Computed values

Compound	System	Method	Remark	Result
Ti on Ru's site in amorphous Ru72B28	mean over sites	RPBE on r²SCAN geometries	not checked against measurements; a learned potential made the glass; only 1 site gave a value; sites were chosen for an easy hop of the host's atom	barrier to hop into a neighbouring Ru vacancy 1.09 eV
slab of Pca2_1 Hf0.5Zr0.5O2(111) in contact on both sides with the (111) surface of short-circuited iridium electrodes	6 cation planes thick, ordered alloy, fcc Ir strained to fit the film, abrupt single-domain model, polarization counted from cubic fluorite, with 1 O added for each outermost cation at its top interface, polarized toward the top interface, at the interface that the polarization points away from	r²SCAN+rVV10	not checked against measurements	areal density of contacts from the film's Zr to the electrode's Ir 13.3 per nm²; shortest length of contacts from the film's Zr to the electrode's Ir 3.07 Å; mean length of contacts from the film's Zr to the electrode's Ir 3.41 Å
a-InGaZnO4	In atom (bonded to 4 O; to 6 O without the defect; 2.84 Å from the defect) at interstitial H (charge +1; as a hydroxyl; nearest metals Ga at 2.5 Å, Ga at 2.5 Å, In at 2.8 Å, In at 2.8 Å and Ga at 3.2 Å)	r2SCAN	not checked against measurements; a learned potential made the glass; includes a lasting rearrangement of the glass; without the cell's charged background, about 0.2 eV higher per unit of positive charge; with the core hole its sign may differ	initial-state In 1s binding-energy shift (relative to its element's mean in the defect-free film) 0.54 eV; initial-state In 1s binding-energy shift (relative to the same atom without the defect) 0.37 eV
Ag(111) at zero adsorbate coverage	etch step ClF3(g) → ClF2 (on 3 Ag) + F (on 3 Ag) (ClF3 breaking its Cl-F bond), 1.15 nm² cell	r²SCAN+rVV10	not checked against measurements	reaction energy (from the separated reactants to the product) -4.86 eV
gaseous Ti2(C8H14NO2)2(OiPr)6 in the saturated vapor over solid Ti2(C8H14NO2)2(OiPr)6 (C8H14NO2 has SMILES COCCN=C(C)C=C(C)[O-])	molecular crystal, space group P-1, 1 formula unit per primitive cell, hypothetical packing copied from the Zr analogue	r²SCAN-D4//rev-vdW-DF2	the same calculation in rev-vdW-DF2 missed its lab check on differences between like compounds; melting and decomposition are ignored; this method overstates metal-organics' vapor pressures, on average over tenfold; a very soft mode may overstate the entropy and pressure	mole fraction (at the temperature where the vapor pressure is 1 Torr) 1e-08
thermal ALD of Al3Ta on Al-terminated Al3Ta(110) from TaCp(CO)4, then Al(CH3CH(CH2)CH3)3	doses: 10 Pa for 2 s then 100 Pa for 10 s, with 5 s purges	a mean-field microkinetic model on r²SCAN+rVV10//rev-vdW-DF2 (worse than guessing on published processes)	this model missed its lab check; the model has no sink for the precursor's carbon, so any that stays limits growth; saturation is unsure, as dense layers rebuild the surface; the cycles deposit an excess of the co-reactant's metal, with solid Al4C3 favoured; the co-reactant alone keeps depositing its own metal; not yet steady	net Al growth per cycle (300 °C) 690 atoms/nm²
substitution of Si by C at the coherent interface formed by C54 TiSi2(001) and the O-terminated (0001) surface of α-quartz SiO2	one solute atom per 0.59 nm², matched at 1:1 surface cells, rotated by 0.1°, SiO2 strained by -2.9% and -3.4%, with a the shortest axis and c the longest	PBEsol	not checked against measurements; an idealized interface, with no sites tried inside the SiO2; the solute relaxes over 1 Å off that site	segregation energy from its most stable form, off the lattice sites beside an empty Si site, in bulk TiSi2 (negative if bound) (most stable site) -2.86 eV
amorphous In–Ta mixed oxide, In:Ta = 5:1 in at.%	-	r2SCAN	a learned potential made the glass; not checked against measurements	share of In atoms with coordination number 4 1 %; share of In atoms with coordination number 5 40 %; share of In atoms with coordination number 6 56 %; share of In atoms with coordination number 7 4 %